Calculated properties

With DFT-PBEsol, we obtain for a (1 1 0)-oriented LiKO surface [Cmce] (film thickness 12.8 Å) an E$_{vac}$ − E$_{VBM}$ of 2.73 eV.
Calculations on a (1 0 0)-oriented Cu$_2$AgPSe$_4$ surface [I$\bar{4}$2m] (film thickness 14.3 Å) with MS0 yield an E$_{vac}$ − E$_{VBM}$ of 5.43 eV.
With HSEsol, we obtain for a (1 0 0)-oriented CdNaPS$_4$ surface [I$\bar{4}$] (film thickness 9.6 Å) an E$_{vac}$ − E$_{VBM}$ of 6.60 eV.
With DFT-r2SCAN, we obtain for the (11-20) surface of BaTa2O6 [P-31m] (5.3 Å film) an E$_{vac}$ − E$_{VBM}$ of 6.55 eV.
Calculations on the (100) surface of MgCd2O3 [Cmc21] (10.5 Å film) with DFT (LDA) yield an E$_{vac}$ − E$_{VBM}$ of 6.17 eV.
Calculations on the (010) surface of Al2B2N3As [Cm] (4.0 Å film) with DFT-HSE06 (remark: doubtful: a label or description may not fit the structure that was computed) yield an E$_{vac}$ − E$_{VBM}$ of 5.04 eV.
With DFT-r2SCAN, we obtain for Sn at the Si position in a sheet of SiTe$_2$ (1 of 8 replaced) (remark: doubtful) an E$_{vac}$ − E$_{VBM}$ of 5.42 eV.
Calculations on a (1 0 0)-oriented ZnNa$_2$SiSe$_4$ surface [I$\bar{4}$] (film thickness 13.3 Å) with DFT-r2SCAN yield an E$_{vac}$ − E$_{VBM}$ of 6.01 eV.
Calculations on a (1 1 0)-oriented MoTiGe$_4$ surface [F222] (film thickness 8.5 Å) with DFT-PBEsol yield an E$_{vac}$ − E$_{VBM}$ of 4.13 eV.
With HSE12+SOC, we obtain for a (1 0 0)-oriented NbAsO$_5$ surface [P4/n] (film thickness 6.6 Å) an E$_{vac}$ − E$_{VBM}$ of 9.65 eV.
Calculations on a (1 0 0)-oriented Zn$_4$CdSe$_4$Te surface [Imm2] (film thickness 8.2 Å) with DFT-PBEsol yield an E$_{vac}$ − E$_{VBM}$ of 5.42 eV.
Calculations on the (110) surface of Si2GeSn [Fmm2] (13.0 Å film, hydrogen-capped) with DFT-HSE06 yield an E$_{vac}$ − E$_{VBM}$ of 4.77 eV.